Calculated properties

crystal	system	theory	remark	IR intensity per cell with the field normal to the surface [km/mol]
α-cristobalite SiO2(101) with 4.9 single silanols per nm²	band of the rock of CH3 bonded to C (mixed with the rock of CH2 bonded to C and N; N-C stretch of CH2 bonded to C and N; the highest in wavenumber of 7 such; one mode per cell) at the reacting site after the step O-H* + Hf(NEt2)4 → O-Hf(NEt2)3* + HNEt2, 1.6 nm² cell	DFT-PBEsol	not checked against measurements; the product may have lower forms	0.1